Relaxed structures from a DFT study of the etch step (*Si)3Si(OH) + H2O(g) → (*Si)2Si(OH)2 + *SiH (H2O breaking the Si-Si back bond) on Si(111), with one OH on each top Si atom

They can include metastable forms, forms that only their symmetry keeps from distorting, and reference structures, such as a clean host or a free molecule. Many lattices were held, and may come from another functional. Learned potentials proposed many of the starting structures, and made any amorphous part.

A slab (20 H, 10 O and 54 Si atoms), relaxed in r2SCAN+rVV10 with the first 27 atoms held:
84
Lattice="11.531 0 0 -5.7655 9.9861 0 0 0 25" pbc="T T F"
H 1.922 1.11 6
H 5.765 1.11 6
H 9.609 1.11 6
H 0 4.439 6
H 3.843 4.439 6
H 7.687 4.439 6
H -1.922 7.767 6
H 1.922 7.767 6
H 5.765 7.767 6
Si 1.922 1.11 7.495
Si 5.765 1.11 7.495
Si 9.609 1.11 7.495
Si 0 4.438 7.495
Si 3.844 4.438 7.495
Si 7.687 4.438 7.495
Si -1.922 7.767 7.495
Si 1.922 7.767 7.495
Si 5.766 7.767 7.495
Si 0 0 8.28
Si 3.844 0 8.28
Si 7.687 0 8.28
Si -1.922 3.329 8.28
Si 1.922 3.329 8.28
Si 5.766 3.329 8.28
Si -3.844 6.657 8.28
Si 0 6.657 8.28
Si 3.844 6.657 8.28
Si -0.003 0.004 10.626
Si 7.692 0.004 10.627
Si -1.921 3.327 10.628
Si 1.922 3.338 10.628
Si 5.77 3.335 10.628
Si 0.009 6.649 10.628
Si 3.844 6.655 10.636
Si 7.68 6.65 10.629
Si -1.921 9.98 10.611
Si 0.005 2.222 11.413
Si 3.846 2.212 11.374
Si 7.688 2.221 11.417
Si -1.921 5.548 11.402
Si 1.929 5.549 11.45
Si 5.761 5.548 11.447
Si -3.843 8.875 11.388
Si 0.001 8.874 11.384
Si 3.845 8.876 11.419
Si 3.848 2.177 13.706
Si -1.921 5.516 13.749
Si -3.834 8.853 13.731
Si -0.012 8.851 13.724
Si 0.009 2.195 13.766
Si 7.685 2.195 13.772
Si 1.938 5.516 13.822
Si 5.753 5.517 13.818
Si 3.842 8.859 13.777
Si 1.94 1.074 14.517
Si 5.755 1.068 14.514
Si 9.615 1.089 14.546
Si -1.922 7.728 14.517
Si 1.898 7.759 14.529
Si 5.785 7.758 14.528
Si 3.847 4.34 14.58
Si -0.007 4.406 14.55
Si 7.698 4.407 14.551
O 1.981 0.945 16.184
O 5.723 0.91 16.18
O 9.624 0.992 16.211
O 3.842 4.046 16.203
O -0.065 4.28 16.215
O 7.75 4.288 16.216
O -1.917 7.625 16.186
O 1.807 7.786 16.213
O 5.868 7.773 16.214
H 2.131 1.779 16.649
H -1.897 8.473 16.646
H 1.57 8.649 16.581
H 6.077 8.636 16.595
H 5.607 1.739 16.664
H 9.651 1.841 16.67
H -0.14 5.114 16.692
H 7.826 5.125 16.69
H 3.836 4.871 16.771
H 4.605 6.844 17.168
H 3.069 6.85 17.176
O 3.837 6.334 17.486

A slab (20 H, 10 O and 54 Si atoms), relaxed in r2SCAN+rVV10 with the first 27 atoms held:
84
Lattice="11.531 0 0 -5.7655 9.9861 0 0 0 25" pbc="T T F"
H 1.922 1.11 6
H 5.765 1.11 6
H 9.609 1.11 6
H 0 4.439 6
H 3.843 4.439 6
H 7.687 4.439 6
H -1.922 7.767 6
H 1.922 7.767 6
H 5.765 7.767 6
Si 1.922 1.11 7.495
Si 5.765 1.11 7.495
Si 9.609 1.11 7.495
Si 0 4.438 7.495
Si 3.844 4.438 7.495
Si 7.687 4.438 7.495
Si -1.922 7.767 7.495
Si 1.922 7.767 7.495
Si 5.766 7.767 7.495
Si 0 0 8.28
Si 3.844 0 8.28
Si 7.687 0 8.28
Si -1.922 3.329 8.28
Si 1.922 3.329 8.28
Si 5.766 3.329 8.28
Si -3.844 6.657 8.28
Si 0 6.657 8.28
Si 3.844 6.657 8.28
Si 0.001 0.008 10.629
Si 3.846 0.008 10.63
Si 7.688 0 10.629
Si -1.914 3.32 10.628
Si 1.923 3.328 10.636
Si 5.76 3.32 10.628
Si -3.843 6.656 10.612
Si 0.006 6.661 10.626
Si 3.84 6.661 10.626
Si 0.007 2.221 11.445
Si 3.84 2.221 11.446
Si 7.689 2.22 11.408
Si -1.92 5.545 11.38
Si 1.925 5.547 11.421
Si 5.767 5.546 11.381
Si -3.842 8.871 11.386
Si -0.001 8.879 11.414
Si 3.848 8.88 11.412
Si -1.93 5.523 13.719
Si 5.78 5.524 13.72
Si -3.84 8.837 13.724
Si 0.018 2.19 13.815
Si 3.833 2.19 13.816
Si 7.691 2.191 13.759
Si 1.926 5.53 13.78
Si -0.001 8.854 13.768
Si 3.852 8.854 13.765
Si -0.02 4.43 14.525
Si 3.872 4.431 14.526
Si 7.691 4.407 14.517
Si -1.927 7.724 14.516
Si 1.927 7.748 14.547
Si 5.779 7.727 14.516
Si 1.926 1.021 14.586
Si 5.775 1.079 14.552
Si 9.608 1.078 14.551
O 1.924 0.752 16.212
O 5.816 0.95 16.216
O 9.563 0.943 16.215
O 7.692 4.324 16.186
O -0.118 4.446 16.21
O 3.973 4.451 16.211
O -1.95 7.561 16.181
O 5.8 7.57 16.182
O 1.927 7.651 16.211
H 7.7 5.178 16.636
H -0.36 5.304 16.584
H 4.218 5.309 16.585
H 5.861 1.783 16.698
H 9.523 1.775 16.7
H -2.041 8.388 16.672
H 5.912 8.397 16.668
H 1.943 8.498 16.674
H 1.929 1.58 16.776
H 1.162 3.549 17.174
H 2.7 3.553 17.174
O 1.932 3.043 17.496

A slab (20 H, 10 O and 54 Si atoms), relaxed in r2SCAN+rVV10 with the first 27 atoms held:
84
Lattice="11.531 0 0 -5.7655 9.9861 0 0 0 25" pbc="T T F"
H 1.922 1.11 6
H 5.765 1.11 6
H 9.609 1.11 6
H 0 4.439 6
H 3.843 4.439 6
H 7.687 4.439 6
H -1.922 7.767 6
H 1.922 7.767 6
H 5.765 7.767 6
Si 1.922 1.11 7.495
Si 5.765 1.11 7.495
Si 9.609 1.11 7.495
Si 0 4.438 7.495
Si 3.844 4.438 7.495
Si 7.687 4.438 7.495
Si -1.922 7.767 7.495
Si 1.922 7.767 7.495
Si 5.766 7.767 7.495
Si 0 0 8.28
Si 3.844 0 8.28
Si 7.687 0 8.28
Si -1.922 3.329 8.28
Si 1.922 3.329 8.28
Si 5.766 3.329 8.28
Si -3.844 6.657 8.28
Si 0 6.657 8.28
Si 3.844 6.657 8.28
Si 1.934 3.323 10.627
Si 5.757 3.336 10.627
Si 9.606 3.327 10.61
Si -3.844 6.666 10.628
Si 0.01 6.659 10.625
Si 3.844 6.663 10.63
Si -5.761 9.977 10.625
Si -1.916 9.981 10.638
Si 1.913 9.983 10.632
Si 0 2.217 11.37
Si 3.851 2.21 11.435
Si 7.682 2.225 11.39
Si -1.916 5.544 11.37
Si 1.927 5.54 11.411
Si 5.767 5.555 11.414
Si -3.839 8.881 11.441
Si 0 8.868 11.446
Si 3.841 8.884 11.415
Si -0.014 2.197 13.704
Si 7.685 2.228 13.733
Si -1.913 5.515 13.701
Si 3.848 2.216 13.804
Si 1.917 5.534 13.763
Si 5.77 5.552 13.768
Si -3.829 8.858 13.808
Si -0.016 8.851 13.815
Si 3.833 8.872 13.769
Si 1.894 1.111 14.523
Si 5.791 1.106 14.537
Si 9.596 1.111 14.519
Si -0.006 4.394 14.503
Si 7.704 4.441 14.523
Si 3.844 4.452 14.55
Si -1.926 7.679 14.576
Si 1.921 7.749 14.557
Si 5.755 7.767 14.552
O 1.765 1.126 16.209
O 9.571 1.1 16.192
O 5.843 1.186 16.222
O -0.042 4.197 16.167
O 7.761 4.402 16.191
O 3.751 4.541 16.215
O -1.962 7.388 16.2
O 5.702 7.672 16.219
O 1.877 7.752 16.222
H 6.727 1.071 16.597
H 1.482 1.975 16.575
H 9.725 1.964 16.596
H 8.052 5.233 16.591
H 4.561 4.327 16.692
H -0.099 5.014 16.679
H 2.633 7.334 16.653
H 5.778 8.513 16.684
H -1.952 8.214 16.766
H 3.044 0.221 17.169
H 4.581 0.215 17.164
O -1.954 9.688 17.472

A slab (20 H, 10 O and 54 Si atoms), relaxed in r2SCAN+rVV10 with the first 27 atoms held:
84
Lattice="11.531 0 0 -5.7655 9.9861 0 0 0 25" pbc="T T F"
H 1.922 1.11 6
H 5.765 1.11 6
H 9.609 1.11 6
H 0 4.439 6
H 3.843 4.439 6
H 7.687 4.439 6
H -1.922 7.767 6
H 1.922 7.767 6
H 5.765 7.767 6
Si 1.922 1.11 7.495
Si 5.765 1.11 7.495
Si 9.609 1.11 7.495
Si 0 4.438 7.495
Si 3.844 4.438 7.495
Si 7.687 4.438 7.495
Si -1.922 7.767 7.495
Si 1.922 7.767 7.495
Si 5.766 7.767 7.495
Si 0 0 8.28
Si 3.844 0 8.28
Si 7.687 0 8.28
Si -1.922 3.329 8.28
Si 1.922 3.329 8.28
Si 5.766 3.329 8.28
Si -3.844 6.657 8.28
Si 0 6.657 8.28
Si 3.844 6.657 8.28
Si 3.846 0.008 10.633
Si 7.693 0 10.619
Si 1.927 3.321 10.624
Si 5.762 3.332 10.632
Si 9.6 3.329 10.628
Si -3.844 6.661 10.632
Si -0.009 6.654 10.617
Si 3.854 6.658 10.63
Si -5.758 9.984 10.626
Si -0.003 2.22 11.393
Si 3.847 2.224 11.443
Si 7.679 2.213 11.409
Si -1.926 5.547 11.419
Si 1.919 5.547 11.373
Si 5.773 5.547 11.437
Si -3.836 8.879 11.425
Si 0.009 8.872 11.386
Si 3.849 8.88 11.408
Si -0.015 2.192 13.737
Si 1.892 5.525 13.708
Si 0.022 8.843 13.725
Si 3.841 2.2 13.815
Si 7.666 2.197 13.757
Si -1.927 5.534 13.776
Si 5.784 5.534 13.804
Si -3.821 8.857 13.782
Si 3.861 8.859 13.759
Si 1.894 1.09 14.548
Si 9.591 1.09 14.526
Si -0.01 4.399 14.523
Si 3.813 4.453 14.501
Si 1.946 7.724 14.507
Si -1.882 7.751 14.548
Si 5.766 1.043 14.552
Si 7.714 4.401 14.575
Si 5.782 7.759 14.561
O 5.757 0.82 16.199
O 1.812 1.003 16.218
O 9.59 1.024 16.198
O 0.01 4.272 16.191
O 7.882 4.359 16.221
O 3.7 4.519 16.199
O 1.994 7.536 16.173
O -1.777 7.709 16.211
O 5.754 7.712 16.226
H 3.364 5.368 16.52
H 1.524 1.817 16.648
H 9.506 1.886 16.624
H -1.481 8.537 16.61
H 5.709 1.635 16.739
H 7.114 4.029 16.73
H -0.281 5.062 16.663
H 2.128 8.352 16.671
H 6.017 8.532 16.661
H 4.886 3.785 17.102
O 5.66 3.285 17.476
H 5.59 3.349 18.433

A slab (20 H, 10 O and 54 Si atoms), relaxed in r2SCAN+rVV10 with the first 27 atoms held:
84
Lattice="11.531 0 0 -5.7655 9.9861 0 0 0 25" pbc="T T F"
H 1.922 1.11 6
H 5.765 1.11 6
H 9.609 1.11 6
H 0 4.439 6
H 3.843 4.439 6
H 7.687 4.439 6
H -1.922 7.767 6
H 1.922 7.767 6
H 5.765 7.767 6
Si 1.922 1.11 7.495
Si 5.765 1.11 7.495
Si 9.609 1.11 7.495
Si 0 4.438 7.495
Si 3.844 4.438 7.495
Si 7.687 4.438 7.495
Si -1.922 7.767 7.495
Si 1.922 7.767 7.495
Si 5.766 7.767 7.495
Si 0 0 8.28
Si 3.844 0 8.28
Si 7.687 0 8.28
Si -1.922 3.329 8.28
Si 1.922 3.329 8.28
Si 5.766 3.329 8.28
Si -3.844 6.657 8.28
Si 0 6.657 8.28
Si 3.844 6.657 8.28
Si 3.844 0.007 10.628
Si 7.683 0.008 10.631
Si 11.527 0 10.622
Si 1.935 3.323 10.631
Si 5.765 3.335 10.638
Si 9.607 3.321 10.623
Si 0.006 6.652 10.614
Si 3.845 6.659 10.63
Si 7.677 6.656 10.626
Si 0.006 2.219 11.397
Si 3.856 2.217 11.446
Si 7.685 2.226 11.434
Si -1.919 5.546 11.371
Si 1.923 5.545 11.405
Si 5.762 5.551 11.443
Si -3.845 8.878 11.396
Si -0.004 8.867 11.393
Si 3.838 8.881 11.406
Si 0.009 2.194 13.742
Si -1.902 5.521 13.705
Si -0.026 8.844 13.738
Si -3.858 8.857 13.741
Si 3.849 2.221 13.817
Si 7.687 2.214 13.801
Si 1.912 5.541 13.753
Si 5.748 5.537 13.81
Si 3.829 8.868 13.756
Si 1.924 1.074 14.537
Si 5.768 1.058 14.536
Si 9.623 1.093 14.541
Si 0.003 4.402 14.518
Si 7.714 4.455 14.527
Si -1.952 7.717 14.507
Si 1.898 7.763 14.525
Si 5.75 7.768 14.548
Si 3.803 4.451 14.598
O 1.887 0.919 16.203
O 5.765 0.931 16.22
O 9.667 0.995 16.208
O -0.035 4.254 16.182
O 3.619 4.539 16.229
O 7.845 4.493 16.209
O -2.017 7.523 16.171
O 1.785 7.85 16.193
O 5.744 7.76 16.216
H 6.371 0.258 16.561
H 8.2 5.325 16.55
H 5.777 8.636 16.622
H 1.906 1.749 16.695
H 9.828 1.832 16.661
H 0.124 5.063 16.682
H 2.535 7.48 16.676
H -2.215 8.32 16.677
H 4.36 4.139 16.772
H 5.671 2.486 17.187
H 6.439 3.823 17.177
O 5.616 3.409 17.498

A slab (20 H, 10 O and 54 Si atoms), relaxed in r2SCAN+rVV10 with the first 27 atoms held:
84
Lattice="11.531 0 0 -5.7655 9.9861 0 0 0 25" pbc="T T F"
H 1.922 1.11 6
H 5.765 1.11 6
H 9.609 1.11 6
H 0 4.439 6
H 3.843 4.439 6
H 7.687 4.439 6
H -1.922 7.767 6
H 1.922 7.767 6
H 5.765 7.767 6
Si 1.922 1.11 7.495
Si 5.765 1.11 7.495
Si 9.609 1.11 7.495
Si 0 4.438 7.495
Si 3.844 4.438 7.495
Si 7.687 4.438 7.495
Si -1.922 7.767 7.495
Si 1.922 7.767 7.495
Si 5.766 7.767 7.495
Si 0 0 8.28
Si 3.844 0 8.28
Si 7.687 0 8.28
Si -1.922 3.329 8.28
Si 1.922 3.329 8.28
Si 5.766 3.329 8.28
Si -3.844 6.657 8.28
Si 0 6.657 8.28
Si 3.844 6.657 8.28
Si 11.52 0.003 10.627
Si 5.762 3.336 10.623
Si 9.61 3.317 10.626
Si -3.778 6.7 10.578
Si 3.844 6.654 10.626
Si 1.904 9.975 10.615
Si 3.84 0.047 10.651
Si 1.929 3.328 10.656
Si 0.032 6.633 10.651
Si 5.841 5.594 11.256
Si 0 2.215 11.432
Si 7.678 2.206 11.379
Si -1.917 5.535 11.402
Si -3.847 8.892 11.404
Si -0.022 8.866 11.39
Si 3.828 8.875 11.394
Si 3.85 2.263 11.525
Si 1.956 5.525 11.513
Si 5.787 5.544 13.548
H 4.474 4.84 13.599
Si 7.644 2.15 13.716
Si -2.058 5.499 13.75
Si -0.082 8.818 13.728
Si 3.755 8.839 13.739
Si -0.024 2.171 13.792
Si -3.931 8.784 13.751
Si 3.794 2.17 13.93
Si 1.849 5.497 13.914
Si 9.567 1.062 14.527
Si 7.555 4.349 14.495
Si -0.154 4.41 14.519
Si -1.999 7.705 14.533
Si 5.648 7.678 14.471
Si 1.871 0.971 14.576
Si 5.759 1.02 14.558
Si 1.83 7.753 14.573
Si 3.267 4.096 15.245
O 4.545 4.749 16.091
O 5.543 7.43 16.13
O 1.88 0.758 16.227
O 5.936 0.818 16.213
O 9.556 0.965 16.196
O 7.43 4.302 16.153
O -0.249 4.355 16.215
O -1.942 7.61 16.195
O 1.817 7.804 16.237
H 4.555 5.7 16.302
O 2.296 3.476 16.449
H 6.526 4.507 16.442
H 1.408 3.872 16.576
H -0.616 5.153 16.62
H 1.531 8.649 16.609
H 2.044 1.613 16.668
H 6.285 1.581 16.689
H 9.765 1.786 16.656
H 5.389 8.22 16.662
H -2.131 8.429 16.668
